tetragonal magnesium cobalt hydride, for T = 300 K by r2SCAN -> lattice thermal conductivity 8.9 W/(m K), isotopically pure lattice thermal conductivity 9.1 W/(m K), lattice thermal conductivity in 100 nm grains 6.6 W/(m K), lattice thermal diffusivity 3.3 mm²/s, isochoric heat capacity 2.67 MJ/(m³ K), heat capacity weighted anharmonic linewidth percent of frequency 6.0
tetragonal Mn$_2$La$_2$O$_3$Se$_2$ (#139), for T = 300 K by r2SCAN -> lattice thermal conductivity (a) 3.4 W/(m K), lattice thermal conductivity (b) 3.4 W/(m K), lattice thermal conductivity (c) 0.81 W/(m K)
CuScS2 (C2/m), at 300 K by r2SCAN -> lattice thermal conductivity 3.3 W/(m K), isotopically pure lattice thermal conductivity 3.3 W/(m K), lattice thermal conductivity in 100 nm grains 2.1 W/(m K), lattice thermal diffusivity 1.6 mm²/s, isochoric heat capacity 2.07 MJ/(m³ K), heat capacity weighted anharmonic linewidth percent of frequency 3.3
vacancy-ordered double perovskite cesium hexachlorotechnetate (#225), for T = 300 K by r2SCAN+rVV10 -> lattice thermal conductivity 0.93 W/(m K), isotopically pure lattice thermal conductivity 0.94 W/(m K), lattice thermal conductivity in 100 nm grains 0.75 W/(m K), lattice thermal diffusivity 0.70 mm²/s, isochoric heat capacity 1.34 MJ/(m³ K), heat capacity weighted anharmonic linewidth percent of frequency 4.6
rhombohedral SrSiB$_2$O$_6$ (#148), for T = 600 K by r2SCAN -> lattice thermal conductivity 5.8 W/(m K), isotopically pure lattice thermal conductivity 5.8 W/(m K), lattice thermal conductivity in 100 nm grains 4.7 W/(m K), lattice thermal diffusivity 1.7 mm²/s, isochoric heat capacity 3.37 MJ/(m³ K), heat capacity weighted anharmonic linewidth percent of frequency 2.8
CoIn2GeO6 (R3), at 300 K by r2SCAN+U -> lattice thermal conductivity (a) 9.6 W/(m K), lattice thermal conductivity (b) 9.6 W/(m K), lattice thermal conductivity (c) 9.4 W/(m K)
GaTa$_2$C MAX phase (#194), for T = 600 K by r2SCAN (remark: metallic, and in good metals electrons carry most of the heat; by r2SCAN, their part is 38 W/(m K) at 300 K; the lattice part leaves out scattering by electrons, so may be too high) -> lattice thermal conductivity (a) 10 W/(m K), lattice thermal conductivity (b) 10 W/(m K), lattice thermal conductivity (c) 6.9 W/(m K)
tetragonal GaCoMgO$_4$ (#91), for T = 300 K by r2SCAN+U -> lattice thermal conductivity (a) 51 W/(m K), lattice thermal conductivity (b) 51 W/(m K), lattice thermal conductivity (c) 56 W/(m K)
olivine-type Mn2SiS4 (Pnma), at 600 K by r2SCAN -> lattice thermal conductivity (a) 0.97 W/(m K), lattice thermal conductivity (b) 1.3 W/(m K), lattice thermal conductivity (c) 1.7 W/(m K)
rhombohedral RhNiF$_6$ (#148), for T = 600 K by r2SCAN+U -> lattice thermal conductivity (a) 4.3 W/(m K), lattice thermal conductivity (b) 4.3 W/(m K), lattice thermal conductivity (c) 6.0 W/(m K)
rhombohedral AlBiO$_3$ (#148), for T = 600 K by r2SCAN+rVV10 -> lattice thermal conductivity 6.1 W/(m K), isotopically pure lattice thermal conductivity 6.1 W/(m K), lattice thermal conductivity in 100 nm grains 4.1 W/(m K), lattice thermal diffusivity 2.3 mm²/s, isochoric heat capacity 2.69 MJ/(m³ K), heat capacity weighted anharmonic linewidth percent of frequency 2.9
orthorhombic scandium oxybromide (#59), for T = 600 K by r2SCAN+rVV10 -> lattice thermal conductivity (b) 3.9 W/(m K)